Within r²SCAN, Cs3CuF9Pb2 (space group C2/m, No. 12) is found to have a DOS effective mass md* of the conduction band of 5.3 mₑ, an effective density of states in the conduction band at 300 K of 3e+20 cm^-3, a ΔE to next CB (same spin) of 2.50 eV, a hole effective mass of 6.0 mₑ, a DOS effective mass m*_DOS (holes) of 6.9 mₑ and a valence band effective density of states Nv at 300 K of 4.6e+20 cm^-3.

elpasolite Br6Cs2GdLi was studied in r²SCAN+rVV10, where its DOS effective mass md* of the conduction band equals 28 mₑ, its effective density of states in the conduction band at 300 K equals 3.6e+21 cm^-3, its ΔE to next CB (same spin) equals 0.05 eV, its absolute energy difference between the majority- and minority-spin conduction band edges equals 0.90 eV, its hole effective mass equals 1.7 mₑ and its DOS effective mass m*_DOS (holes) equals 6.1 mₑ.

CeS3Tl2 (space group C2/m, No. 12) was studied in r²SCAN+rVV10, where its DOS effective mass md* of the conduction band equals 19 mₑ, its effective density of states in the conduction band at 300 K equals 2.1e+21 cm^-3, its ΔE to next CB equals 0.00 eV, its hole effective mass equals 0.77 mₑ, its DOS effective mass m*_DOS (holes) equals 1.2 mₑ and its valence band effective density of states Nv at 300 K equals 3.4e+19 cm^-3.

Within r²SCAN+U, Ag2FeMn2O12P3 (space group C2, No. 5) is found to have a DOS effective mass md* of the conduction band of 8.0 mₑ, an effective density of states in the conduction band at 300 K of 5.6e+20 cm^-3, a ΔE to next CB (same spin) of 0.00 eV, an absolute energy difference between the majority- and minority-spin conduction band edges of 1.40 eV, a hole effective mass of 7.6 mₑ and a DOS effective mass m*_DOS (holes) of 5.6 mₑ.

Within r²SCAN+rVV10, BiBr4Tl (space group C2/c, No. 15) is found to have a DOS effective mass md* of the conduction band of 0.70 mₑ, an effective density of states in the conduction band at 300 K of 1.5e+19 cm^-3, a ΔE to next CB of 0.14 eV, a hole effective mass of 1.7 mₑ, a DOS effective mass m*_DOS (holes) of 2.7 mₑ and a valence band effective density of states Nv at 300 K of 1.1e+20 cm^-3.

Within r²SCAN+rVV10, C2H8N2O3 (space group Pna2_1, No. 33) is found to have a DOS effective mass md* of the conduction band of 17 mₑ, an effective density of states in the conduction band at 300 K of 1.8e+21 cm^-3, a ΔE to next CB of 0.00 eV, a hole effective mass of 49 mₑ, a DOS effective mass m*_DOS (holes) of 18 mₑ and a valence band effective density of states Nv at 300 K of 1.9e+21 cm^-3.

BiNaSe2 (space group R-3m, No. 166) was studied in r²SCAN+rVV10, where its DOS effective mass md* of the conduction band equals 0.28 mₑ, its effective density of states in the conduction band at 300 K equals 3.8e+18 cm^-3, its ΔE to next CB equals 1.22 eV, its hole effective mass equals 1.0 mₑ, its DOS effective mass m*_DOS (holes) equals 6.3 mₑ and its valence band effective density of states Nv at 300 K equals 3.9e+20 cm^-3.

B2CrO6 (space group Ibam, No. 72) was studied in r²SCAN, where its DOS effective mass md* of the conduction band equals 7.0 mₑ, its effective density of states in the conduction band at 300 K equals 4.7e+20 cm^-3, its ΔE to next CB equals 0.01 eV, its hole effective mass equals 3.6 mₑ, its DOS effective mass m*_DOS (holes) equals 6.9 mₑ and its valence band effective density of states Nv at 300 K equals 4.6e+20 cm^-3.

coesite (silicon(IV) oxide) was studied in r²SCAN, where its DOS effective mass md* of the conduction band equals 0.48 mₑ, its effective density of states in the conduction band at 300 K equals 8.3e+18 cm^-3, its ΔE to next CB equals 2.56 eV, its hole effective mass equals 3.6 mₑ, its DOS effective mass m*_DOS (holes) equals 4.3 mₑ and its valence band effective density of states Nv at 300 K equals 2.2e+20 cm^-3.

GeP4Rb4S12 (space group C2/c, No. 15) was studied in r²SCAN+rVV10, where its DOS effective mass md* of the conduction band equals 3.0 mₑ, its effective density of states in the conduction band at 300 K equals 1.3e+20 cm^-3, its ΔE to next CB equals 0.00 eV, its hole effective mass equals 4.4 mₑ, its DOS effective mass m*_DOS (holes) equals 5.6 mₑ and its valence band effective density of states Nv at 300 K equals 3.3e+20 cm^-3.

K2Co(NO2)2Cl2 (space group P-1) was studied in r²SCAN+U, where its DOS effective mass md* of the conduction band equals 15 mₑ, its effective density of states in the conduction band at 300 K equals 1.4e+21 cm^-3, its ΔE to next CB (same spin) equals 0.11 eV, its hole effective mass equals 6.0 mₑ, its DOS effective mass m*_DOS (holes) equals 5.1 mₑ and its valence band effective density of states Nv at 300 K equals 2.9e+20 cm^-3.

Within r²SCAN+U, CoCrFeO4 (space group P4_1, No. 76) is found to have a DOS effective mass md* of the conduction band of 10 mₑ, an effective density of states in the conduction band at 300 K of 8.4e+20 cm^-3, a ΔE to next CB (same spin) of 0.00 eV, an absolute energy difference between the majority- and minority-spin conduction band edges of 0.77 eV, a hole effective mass of 7.8 mₑ and a DOS effective mass m*_DOS (holes) of 6.8 mₑ.

LuRbSe4 (space group P4/nbm, No. 125) was studied in r²SCAN+rVV10, where its DOS effective mass md* of the conduction band equals 2.1 mₑ, its effective density of states in the conduction band at 300 K equals 7.7e+19 cm^-3, its ΔE to next CB equals 0.25 eV, its hole effective mass equals 0.44 mₑ, its DOS effective mass m*_DOS (holes) equals 1.1 mₑ and its valence band effective density of states Nv at 300 K equals 2.8e+19 cm^-3.

Within r²SCAN, O3SiSn (space group P2/c, No. 13) is found to have a DOS effective mass md* of the conduction band of 2.9 mₑ, an effective density of states in the conduction band at 300 K of 1.2e+20 cm^-3, a ΔE to next CB of 0.00 eV, a hole effective mass of 3.6 mₑ, a DOS effective mass m*_DOS (holes) of 4.7 mₑ and a valence band effective density of states Nv at 300 K of 2.6e+20 cm^-3.

K4Te4Zr (space group P4_2/nmc, No. 137) was studied in r²SCAN+rVV10, where its DOS effective mass md* of the conduction band equals 3.7 mₑ, its effective density of states in the conduction band at 300 K equals 1.8e+20 cm^-3, its ΔE to next CB equals 0.00 eV, its hole effective mass equals 2.4 mₑ, its DOS effective mass m*_DOS (holes) equals 2.2 mₑ and its valence band effective density of states Nv at 300 K equals 8e+19 cm^-3.

HfO6Ti2 (space group C2/m, No. 12) was studied in r²SCAN, where its DOS effective mass md* of the conduction band equals 2.0 mₑ, its effective density of states in the conduction band at 300 K equals 6.9e+19 cm^-3, its ΔE to next CB equals 0.31 eV, its hole effective mass equals 1.6 mₑ, its DOS effective mass m*_DOS (holes) equals 2.0 mₑ and its valence band effective density of states Nv at 300 K equals 6.8e+19 cm^-3.

Within r²SCAN+rVV10, C10H10K2O8S2 (space group P2_1/c, No. 14) is found to have a DOS effective mass md* of the conduction band of 2.7 mₑ, an effective density of states in the conduction band at 300 K of 1.1e+20 cm^-3, a ΔE to next CB of 0.32 eV, a hole effective mass of 6.2 mₑ, a DOS effective mass m*_DOS (holes) of 5.6 mₑ and a valence band effective density of states Nv at 300 K of 3.3e+20 cm^-3.

titanous chloride (space group P3_1, No. 144) was studied in r²SCAN+U+rVV10, where its DOS effective mass md* of the conduction band equals 14 mₑ, its effective density of states in the conduction band at 300 K equals 1.3e+21 cm^-3, its ΔE to next CB (same spin) equals 0.00 eV, its absolute energy difference between the majority- and minority-spin conduction band edges equals 0.00 eV, its DOS effective mass m*_DOS (holes) equals 24 mₑ and its valence band effective density of states Nv at 300 K equals 3e+21 cm^-3.

C13H13N3O2 (space group P21) was studied in r²SCAN+rVV10, where its DOS effective mass md* of the conduction band equals 2.8 mₑ, its effective density of states in the conduction band at 300 K equals 1.2e+20 cm^-3, its ΔE to next CB equals 0.09 eV, its hole effective mass equals 24 mₑ, its DOS effective mass m*_DOS (holes) equals 14 mₑ and its valence band effective density of states Nv at 300 K equals 1.3e+21 cm^-3.

Within r²SCAN+rVV10, AsBe2Cs2P (space group Cm, No. 8) is found to have a DOS effective mass md* of the conduction band of 2.9 mₑ, an effective density of states in the conduction band at 300 K of 1.3e+20 cm^-3, a ΔE to next CB of 0.19 eV, a hole effective mass of 0.48 mₑ, a DOS effective mass m*_DOS (holes) of 3.5 mₑ and a valence band effective density of states Nv at 300 K of 1.6e+20 cm^-3.

Within r²SCAN+U, CaNi2(VO)2(PO4)4 (space group Pmc21) is found to have a DOS effective mass md* of the conduction band of 13 mₑ, an effective density of states in the conduction band at 300 K of 1.2e+21 cm^-3, a ΔE to next CB (same spin) of 0.00 eV, an absolute energy difference between the majority- and minority-spin conduction band edges of 0.12 eV, a hole effective mass of 6.0 mₑ and a DOS effective mass m*_DOS (holes) of 4.9 mₑ.

Within r²SCAN, EuF7Zr (space group P2_1, No. 4) is found to have a DOS effective mass md* of the conduction band of 14 mₑ, an effective density of states in the conduction band at 300 K of 1.3e+21 cm^-3, a ΔE to next CB (same spin) of 0.00 eV, an absolute energy difference between the majority- and minority-spin conduction band edges of 3.73 eV, a DOS effective mass m*_DOS (holes) of 25 mₑ and a valence band effective density of states Nv at 300 K of 3.1e+21 cm^-3.

Within r²SCAN, O5SeV (space group C2/c, No. 15) is found to have a DOS effective mass md* of the conduction band of 5.1 mₑ, an effective density of states in the conduction band at 300 K of 2.9e+20 cm^-3, a ΔE to next CB (same spin) of 0.00 eV, a hole effective mass of 14 mₑ, a DOS effective mass m*_DOS (holes) of 13 mₑ and a valence band effective density of states Nv at 300 K of 1.2e+21 cm^-3.

Within r²SCAN+rVV10, C11H15N3O3S (space group P-1, No. 2) is found to have a DOS effective mass md* of the conduction band of 3.6 mₑ, an effective density of states in the conduction band at 300 K of 1.7e+20 cm^-3, a ΔE to next CB of 0.24 eV, a hole effective mass of 8.7 mₑ, a DOS effective mass m*_DOS (holes) of 7.8 mₑ and a valence band effective density of states Nv at 300 K of 5.5e+20 cm^-3.

Within r²SCAN+U, Br6CeKLi2 (space group R3, No. 146) is found to have a DOS effective mass md* of the conduction band of 39 mₑ, an effective density of states in the conduction band at 300 K of 6.1e+21 cm^-3, a ΔE to next CB (same spin) of 0.00 eV, an absolute energy difference between the majority- and minority-spin conduction band edges of 0.85 eV, a DOS effective mass m*_DOS (holes) of 24 mₑ and a valence band effective density of states Nv at 300 K of 3e+21 cm^-3.

Within r²SCAN, CoGaMnTa (space group F-43m, No. 216) is found to have a DOS effective mass md* of the conduction band of 3.4 mₑ, an effective density of states in the conduction band at 300 K of 1.6e+20 cm^-3, a ΔE to next CB of 0.17 eV, a hole effective mass of 0.57 mₑ, a DOS effective mass m*_DOS (holes) of 1.1 mₑ and a valence band effective density of states Nv at 300 K of 2.8e+19 cm^-3.

O14P4Rh2Sr (space group P-1, No. 2) was studied in r²SCAN, where its DOS effective mass md* of the conduction band equals 2.4 mₑ, its effective density of states in the conduction band at 300 K equals 9.5e+19 cm^-3, its ΔE to next CB equals 0.36 eV, its hole effective mass equals 3.1 mₑ, its DOS effective mass m*_DOS (holes) equals 5.2 mₑ and its valence band effective density of states Nv at 300 K equals 3e+20 cm^-3.

O8SrV4 (space group C2/m, No. 12) was studied in r²SCAN+U, where its DOS effective mass md* of the conduction band equals 5.6 mₑ, its effective density of states in the conduction band at 300 K equals 3.3e+20 cm^-3, its ΔE to next CB (same spin) equals 0.15 eV, its absolute energy difference between the majority- and minority-spin conduction band edges equals 0.73 eV, its hole effective mass equals 2.1 mₑ and its DOS effective mass m*_DOS (holes) equals 2.0 mₑ.

Within r²SCAN+rVV10, C18H18O2S2 (space group P21/c) is found to have a DOS effective mass md* of the conduction band of 5.6 mₑ, an effective density of states in the conduction band at 300 K of 3.3e+20 cm^-3, a ΔE to next CB of 0.00 eV, a hole effective mass of 3.1 mₑ, a DOS effective mass m*_DOS (holes) of 6.8 mₑ and a valence band effective density of states Nv at 300 K of 4.4e+20 cm^-3.

Within r²SCAN+rVV10, DyLaRb2S4 (space group P2/m, No. 10) is found to have a DOS effective mass md* of the conduction band of 0.97 mₑ, an effective density of states in the conduction band at 300 K of 2.4e+19 cm^-3, a ΔE to next CB of 0.05 eV, a hole effective mass of 1.1 mₑ, a DOS effective mass m*_DOS (holes) of 1.6 mₑ and a valence band effective density of states Nv at 300 K of 5.2e+19 cm^-3.

Within r²SCAN+U+rVV10, MnTiF6·6H2O (space group R-3, No. 148) is found to have a DOS effective mass md* of the conduction band of 36 mₑ, an effective density of states in the conduction band at 300 K of 5.3e+21 cm^-3, a ΔE to next CB (same spin) of 0.00 eV, an absolute energy difference between the majority- and minority-spin conduction band edges of 0.01 eV, a DOS effective mass m*_DOS (holes) of 23 mₑ and a valence band effective density of states Nv at 300 K of 2.7e+21 cm^-3.

Within r²SCAN, Bi4O19Ru6 (space group P1, No. 1) is found to have a DOS effective mass md* of the conduction band of 7.7 mₑ, an effective density of states in the conduction band at 300 K of 5.4e+20 cm^-3, a ΔE to next CB (same spin) of 0.00 eV, a hole effective mass of 8.1 mₑ, a DOS effective mass m*_DOS (holes) of 8.7 mₑ and a valence band effective density of states Nv at 300 K of 6.4e+20 cm^-3.